1. Si, Tiᵢ defect, using elemental reference phases for the atomic chemical potentials: DFT-HSE06 (remark: a lower state may be missing; a hybrid suits this metal reservoir poorly; not checked against measurements) formation energy ΔE_f with the Fermi level at the center of the bandgap 1.02 eV, favoured charge state with the Fermi energy at the middle of the band gap 1 e, formation energy (charge +2, Fermi level at VBM) 0.32 eV, formation energy (charge +1, Fermi level at VBM) 0.45 eV, formation energy (charge 0, Fermi level at VBM) 1.41 eV
2. inward migration of atomic boron at the (0001) surface of ruthenium, boron coverage 1.7 nm⁻², from the most favorable site on the surface to the most favorable one at most 2.15 Å beneath it: rev-vdW-DF2 (remark: not checked against measurements) effective barrier for the overall process, ZPE not included 1.83 eV, ZPE correction to the activation energy 0 eV, pre-exp. factor (300 °C) 5.6e+12 s⁻¹
3. RhSi in P2₁3: DFT-r2SCAN bulk DOS at the Fermi level 0.126 states/(eV atom)
4. the gas-phase reaction Mg(EtCp)2 + HF → Mg(EtCp)F + EtCpH: CCSD(T)//PBE0-D3(BJ) (remark: not checked against measurements) enthalpy of reaction at 298 K -27.7 kJ mol⁻¹
5. Li/Ta co-substituted wurtzite AlN with cation-site fractions of 16.7% Li and 16.7% Ta, σ = 0, single SQS configuration, Al₃₂Li₈Ta₈N₄₈: DFT-r2SCAN (remark: not checked against measurements) cell parameter a 3.222 angstrom, c-axis lattice constant 4.868 angstrom
6. W_In with added H near the a-Al₂O₃/a-In₃GaZn₂O₈ interface, a-In₃GaZn₂O₈ side of interface 1, d = 0.3 Å: DFT-HSE06 (remark: one site in one model; not checked against measurements) E_B, positive when bound, relative to interstitial H 5.3 Å deep in amorphous In₃GaZn₂O₈, E_F = E_VBM of amorphous In₃GaZn₂O₈ -1.64 eV, H binding energy relative to interstitial H 5.3 Å into a-In₃GaZn₂O₈, positive if bound, E_F at midgap of a-In₃GaZn₂O₈ -1.64 eV, energy to release H to an interstitial site 5.3 Å into amorphous In₃GaZn₂O₈, Fermi level at the CBM of amorphous In₃GaZn₂O₈ -1.64 eV
7. the gas-phase reaction SiCl3(CH2CH2CH3) + Si(OOH)(OSiH3)3 → Si(OSiH3)3(OOSiCl2(CH2CH2CH3)) + HCl, second reactant: a molecular model of a hydroperoxide; surface modeled: silica: transition-state theory with Eckart tunneling on PW6B95-D3(BJ)//ωB97X-D3(BJ) (remark: not checked against measurements) log10 of the high-pressure-limit rate constant (cm³ molecule⁻¹ s⁻¹) at 100 °C -28.9, log10 of the high-pressure-limit rate constant (cm³ molecule⁻¹ s⁻¹) at 200 °C -26.5, log10 of the high-pressure-limit rate constant (cm³ molecule⁻¹ s⁻¹) at 300 °C -25.0, log10 of the high-pressure-limit rate constant (cm³ molecule⁻¹ s⁻¹) at 400 °C -23.9
8. hafnon (HfSiO₄), Vac(Hf) defect, charge -2, atom: O with 1 O at 1.49 Å and 1 Si at 1.70 Å, 1.9 Å from the defect: r2SCAN ΔSCF (remark: such values missed their lab check; less sure, as charge may have moved towards the hole) O 1s core-level binding energy shift from the defect-free crystal 1.31 eV, final-state term of the O 1s CLS (referenced to the defect-free bulk) -0.25 eV